Computed values

Within SCAN+rVV10, Ga3Al2N3SbAs in Cm (remark: doubtful: it includes the strain energy of another functional's geometry) is found to have a mixing enthalpy with respect to Cm Ga₃Al₂N₃As₂ and Cm Ga₃Al₂N₃Sb₂ of 71.71 meV/atom.